At the RPBE on r2SCAN geometries level, Ag migration by the vacancy mechanism in Ta2AlC (P63/mmc) (on Al's site, paired with a vacancy of Al) (remark: the same calculation in r2SCAN missed its lab check) shows a diffusion activation energy at constant vacancy concentration of 0.74 eV.
According to r2SCAN on r2SCAN+rVV10 geometries, a surface O atom (bonded to 3 In, and to Hf of the adsorbate; 0.4 Å below the adsorbate-free surface's top heavy atom) beside intact adsorbed Hf(NMe2)4 on bare (111) slab of bixbyite-phase In2O3 (coverage 0.56 × 10¹⁴ cm⁻²) has a ground-state QTAIM charge of O of -1.31 e and a net Bader charge of the core-ionized oxygen atom, core-hole charge included of -0.83 e.
At the rev-vdW-DF2 level, an ordered monolayer of the thiol C11H22S (R-SH → RS* + ½ H2, R = undec-10-enyl) on bare Au(111) substrate (packing density 3.92 molecules/nm², 2 per supercell) (remark: this kind of calculation missed its lab check; without the metal adatoms that real thiolates bind; such tilts were far too large; without the herringbone reconstruction) shows a mean tilt angle θ of the tails relative to the surface normal of 46.5 degrees.
At the LAK on r2SCAN geometries level, a Ga atom (bonded to 4 O at 1.81 to 1.88 Å) in Ga2O3 (amorphous) (pristine structure from quench run 6) (remark: such values missed their lab check; a learned potential made the glass) shows a gallium-71 quadrupolar coupling C_Q of 13.6 MHz.